Simulation summary

A PKA on the Mg sublattice of magnesium monoxide (Fm-3m, #225) (bonded to 6 O, 184-atom cell at 0 K, kicked along [-1 0.09 0.76], 37° from pointing at a bonded neighbour, on a line that passes 0.5 Å from the Mg atom 2.9 Å ahead, one trajectory after a recoil of 74 eV) was studied in r²SCAN molecular dynamics, where its kinetic energy of the primary knock-on atom at 3.25 fs equals 69.05 eV, its kinetic energy of the primary knock-on atom at 4.67 fs equals 63.21 eV, its kinetic energy of the primary knock-on atom at 7.14 fs equals 51.35 eV, its kinetic energy of the primary knock-on atom at 10.48 fs equals 15.69 eV, its kinetic energy of the primary knock-on atom at 15.55 fs equals 4.96 eV and its kinetic energy of the primary knock-on atom at 22.49 fs equals 1.36 eV.
A PKA on the Mo sublattice of molybdenum(IV) sulfide (2H polytype, bonded to 6 S, 150-atom cell at 0 K, at r2SCAN+rVV10's lattice, kicked along [-1 0.52 0.48 0.11], 36° from pointing at a bonded neighbour, on a line that passes 0.9 Å from the Mo atom 3.0 Å ahead, one trajectory after a recoil of 32.6 eV) was studied in r²SCAN molecular dynamics, where its kinetic energy of the primary knock-on atom at 767.86 fs equals 0.12 eV.
Within r²SCAN molecular dynamics, a PKA on the Ga sublattice of GaInAs₂ (CuAu-ordered zinc blende structure, bonded to 4 As, 144-atom cell at 0 K, kicked along [-0.61 -1 0.69], 12° from pointing at a bonded neighbour, on a line that passes 0.5 Å from the As atom 2.4 Å ahead, one trajectory after a recoil of 15.7 eV) is found to have a kinetic energy of the primary knock-on atom at 58.98 fs of 0.58 eV, a kinetic energy of the primary knock-on atom at 87.72 fs of 0.43 eV, a kinetic energy of the primary knock-on atom at 132.87 fs of 0.20 eV, a kinetic energy of the primary knock-on atom at 192.89 fs of 0.08 eV, a kinetic energy of the primary knock-on atom at 290.39 fs of 0.60 eV and a kinetic energy of the primary knock-on atom at 440.39 fs of 0.09 eV.